1. magnesium silver chloride MgAgCl3 in P-31m, (10-10) surface plane, thickness t = 22.7 Å: DFT-r2SCAN ionization energy 7.5 eV
2. Cs2MoOF5, slab model of the (100) surface, ≈10-Å-thick layer, film plane {110} in the underlying cubic frame: SOGGA ionization energy 4.2 eV